First-principles data

Ga6LiSi [No. 74] by perturbation theory (r²SCAN) → high-frequency dielectric constant ε_∞ used in the AMSET calculation 17.6
AgAl2CuSe4 [No. 121] by perturbation theory (r²SCAN) → high-frequency dielectric constant ε_∞ used in the AMSET calculation 6.6
MgHgAs8 [P21], temperature: 600, bands: hse06, carriers: electrons, doping: 19 by perturbation theory (r²SCAN) → high-frequency dielectric constant ε_∞ used in the AMSET calculation 15.2
Sb2Se2Te [No. 160], temperature: 600, bands: hse06, carriers: electrons, doping: 19 by perturbation theory (r²SCAN) → high-frequency dielectric constant ε_∞ used in the AMSET calculation 25.6
ordered Sn0.5Ge0.5Se [No. 8], temperature: 900, bands: hse06, carriers: holes, doping: 19 by perturbation theory (r²SCAN) → high-frequency dielectric constant ε_∞ used in the AMSET calculation 22.5
ordered Sn0.25Ge0.75Se [No. 160], temperature: 900, bands: hse06, carriers: electrons, doping: 19 by perturbation theory (r²SCAN) → high-frequency dielectric constant ε_∞ used in the AMSET calculation 25.6
KLaPb4Se6 [No. 141], temperature: 600, bands: hse06, carriers: holes, doping: 19 by perturbation theory (r²SCAN) → high-frequency dielectric constant ε_∞ used in the AMSET calculation 11.4
BaLa2S5Zn [No. 140] by perturbation theory (r²SCAN) → high-frequency dielectric constant ε_∞ used in the AMSET calculation 6.3
CuLaSeTe [No. 14] by perturbation theory (r²SCAN) → high-frequency dielectric constant ε_∞ used in the AMSET calculation 11.2
Mg3Sb2 (trimagnesium diantimonide) [No. 198], temperature: 300, bands: hse06, carriers: electrons, doping: 19 by perturbation theory (r²SCAN) → high-frequency dielectric constant ε_∞ used in the AMSET calculation 9.2
ordered Sn0.5Ge0.5Te [No. 160], temperature: 600, bands: hse06, carriers: holes, doping: 19 by perturbation theory (r²SCAN) → high-frequency dielectric constant ε_∞ used in the AMSET calculation 32.2
S2Sb2Te [No. 62], temperature: 900, bands: hse06, carriers: holes, doping: 19 by perturbation theory (r²SCAN) → high-frequency dielectric constant ε_∞ used in the AMSET calculation 12.2
alpha-Zn3P2 [P42/nmc], temperature: 900, bands: hse06, carriers: holes, doping: 19 by perturbation theory (r²SCAN) → high-frequency dielectric constant ε_∞ used in the AMSET calculation 11.6
LiMoO2 [No. 2], temperature: 900, bands: hse06, carriers: holes, doping: 19 by perturbation theory (r²SCAN) → high-frequency dielectric constant ε_∞ used in the AMSET calculation 9.2
InNaSb2 [No. 113], temperature: 600, bands: hse06, carriers: electrons, doping: 19 by perturbation theory (r²SCAN) → high-frequency dielectric constant ε_∞ used in the AMSET calculation 14.2
Ca3Cu2P4Zn2 [No. 164], temperature: 300, bands: hse06, carriers: electrons, doping: 19 by perturbation theory (r²SCAN) → high-frequency dielectric constant ε_∞ used in the AMSET calculation 10.6
AuGa5Te8 [No. 111], temperature: 600, bands: hse06, carriers: holes, doping: 19 by perturbation theory (r²SCAN) → high-frequency dielectric constant ε_∞ used in the AMSET calculation 11.2
CuISeTe [No. 14], temperature: 600, bands: hse06, carriers: holes, doping: 19 by perturbation theory (r²SCAN) → high-frequency dielectric constant ε_∞ used in the AMSET calculation 9.4
GeSiSe3 [C2/m] by perturbation theory (r²SCAN) → high-frequency dielectric constant ε_∞ used in the AMSET calculation 7.3
AuIn5Te8 [No. 111], temperature: 600, bands: hse06, carriers: holes, doping: 19 by perturbation theory (r²SCAN) → high-frequency dielectric constant ε_∞ used in the AMSET calculation 10.4
Si2Te3 (silicon sesquitelluride) [No. 15] by perturbation theory (r²SCAN) → high-frequency dielectric constant ε_∞ used in the AMSET calculation 7.5
Ga2Te3 (gallium sesquitelluride) [No. 9], temperature: 600, bands: hse06, carriers: holes, doping: 19 by perturbation theory (r²SCAN) → high-frequency dielectric constant ε_∞ used in the AMSET calculation 9.9
AsAu3S3 [No. 215] by perturbation theory (r²SCAN) → high-frequency dielectric constant ε_∞ used in the AMSET calculation 4.9
ScSeTe [No. 2], temperature: 600, bands: hse06, carriers: electrons, doping: 19 by perturbation theory (r²SCAN) → high-frequency dielectric constant ε_∞ used in the AMSET calculation 25.0
As3In5S3 [No. 25] by perturbation theory (r²SCAN) → high-frequency dielectric constant ε_∞ used in the AMSET calculation 8.1
TlCuO [I-4m2], temperature: 300, bands: hse06, carriers: holes, doping: 19 by perturbation theory (r²SCAN+U) → high-frequency dielectric constant ε_∞ used in the AMSET calculation 7.4
AgCuO2 [No. 88], temperature: 600, bands: hse06, carriers: holes, doping: 19 by perturbation theory (r²SCAN+U) → high-frequency dielectric constant ε_∞ used in the AMSET calculation 24.3
CuAuWTe4 [I222], temperature: 600, bands: hse06, carriers: holes, doping: 19 by perturbation theory (r²SCAN) → high-frequency dielectric constant ε_∞ used in the AMSET calculation 9.8
beta-zirconium(II) iodide, temperature: 900, bands: hse06, carriers: holes, doping: 19 by perturbation theory (r²SCAN) → high-frequency dielectric constant ε_∞ used in the AMSET calculation 12.5
AuBiK2 [No. 63], temperature: 600, bands: hse06, carriers: electrons, doping: 19 by perturbation theory (r²SCAN) → high-frequency dielectric constant ε_∞ used in the AMSET calculation 8.1
Ag3Ge3P6Sn2 [No. 217], temperature: 900, bands: hse06, carriers: electrons, doping: 19 by perturbation theory (r²SCAN) → high-frequency dielectric constant ε_∞ used in the AMSET calculation 20.7
Ag2CdP8 [P21/c], temperature: 300, bands: hse06, carriers: holes, doping: 19 by perturbation theory (r²SCAN) → high-frequency dielectric constant ε_∞ used in the AMSET calculation 12.1